Calculated properties

Crystal, Space group, Case, Functional, Result
HfSe3, P21/m, "Ru substituting for Se (site 3 of 3), 1 in 24", r2SCAN+rVV10, calculated gap between filled and empty levels 0.000 eV
SnGeSi2O8, P2, "Bi substituting for Sn, 1 in 4", DD-RSH-CAM, calculated gap between filled and empty levels 2.561 eV; net spin moment of the cell 1 μB; largest spin moment on one atom 0.289 μB
MgZn₂Se₂Te, Imm2, "Bi_{Mg}, 1 out of 5", DFT-PBEsol, calculated gap between filled and empty levels 0.161 eV
ordered Si₀.₅Sn₀.₅, Imm2, -, vdW-DF-cx, calculated gap between filled and empty levels 0.073 eV
YInSe₂, R3m, "In_{Se}⁰ (3-fold site), cell size N_atoms = 28", DFT-HSE06, calculated gap between filled and empty levels 0.000 eV
CaV₂O₅, Pmmn, -, DSH, calculated gap between filled and empty levels 4.889 eV; largest spin moment on one atom 0.747 μB
ordered In₀.₅Ga₀.₅As, I-42m, "Pb_{Ga} (site 2 of 2), with 12.5% lead", DFT-PBEsol, calculated gap between filled and empty levels 0.000 eV
In₄PAsSb₂, Amm2, "S_{As}, 1 out of 4", DFT-HSE06, calculated gap between filled and empty levels 0.000 eV
Cu₂CdSnSe₃Te, Cm, "Ni_{Cu}, with 25% nickel", CAM-B3LYP, calculated gap between filled and empty levels 2.761 eV; net spin moment of the cell 1 μB; largest spin moment on one atom 0.930 μB
TiSn₃SSe₇, Pm, "Te_{Se} (site 3 of 7), 1 out of 14", r2SCAN+D3(BJ), calculated gap between filled and empty levels 0.000 eV
MgSnPAs, I2₁2₁2₁, "Ge_{As}, 1 out of 8", HISS, calculated gap between filled and empty levels 0.854 eV; net spin moment of the cell 1 μB; largest spin moment on one atom 0.354 μB
silver indium selenide, R-3m, "Co_{In}, 1 out of 7", N12, calculated gap between filled and empty levels 0.000 eV